Computed values

At the HSE level, Ag2GaAlSe2S2 (C2) shows a ΔHf of -0.7 eV atom⁻¹. At the r²SCAN level, V3Cr3Si2 (R32) shows a magnetic moment per atom of 0.0 Bohr magnetons per atom. At the r2SCAN+rVV10 level, Ag2GaAlTe4 (I-4) shows an elastic shear modulus of 17 GPa and a Young's modulus of 46 GPa. At the GGA-PBEsol level, CuLa4(1 2 1) surface (I4/m) shows a workfunction of 3.0 eV. According to r2SCAN+rVV10, SnCdNa2S4 (I-4) has a ρ of 3.26 g/cm^3, an energy relative to the most stable decomposition products of 51 meV atom⁻¹ and a cohesive energy per atom of 3.35 eV atom⁻¹. At the Boltzmann equation in r2SCAN+rVV10, with Be's mass set to 112.4 level, Sn2CdBeP4 (I-4) (temperature: 300, mass of: Be, mass: 112.4) shows a relative coherence contribution to the lattice thermal conductivity at 300 K (BTE, r2SCAN, one element's mass changed) of 0.32 %, a four-phonon scattering fraction for heat-carrying modes at 300 K from the Boltzmann transport equation with r2SCAN and an altered atomic mass for one element of 13.1 %, a phonon mean free path at 50% cumulative lattice thermal conductivity at 300 K (BTE, r2SCAN, one element's mass changed) of 227.8 nm, a BTE-calculated LTC along the a axis at 300 K using r2SCAN with one element assigned a different mass of 25.71 W/m-K, a b-direction κph at 300 K from the Peierls–Boltzmann equation at the r²SCAN level, with one element assigned a different atomic mass of 25.71 W/m-K and a κL along c at 300 K (r2SCAN BTE, mass of one atomic species changed) of 25.30 W/m-K. According to r²SCAN, a (1 0 1) slab of strontianite (strontium carbonate) has an ionization potential of 5.5 eV. At the r2SCAN+rVV10 level, ordered In0.5Ga0.5Bi (I-42d) shows a V/N of 35 Å³ per atom.